water molecule added to amorphous indium–gallium oxide (In:Ga = 1:5), either intact or as two hydroxyl groups, at a site beside a void where it rests at charge 0 as two hydroxyls, with O bonded to Ga at 1.94 Å, In at 2.18 Å, In at 2.62 Å, and O bonded to Ga at 2.06 Å, In at 2.15 Å / HISS (remark: a learned potential made the glass; not checked against measurements, and a related check on crystals missed; one site in one model; includes a lasting rearrangement of the glass) / energy as two hydroxyls less that as the whole molecule: -0.36 eV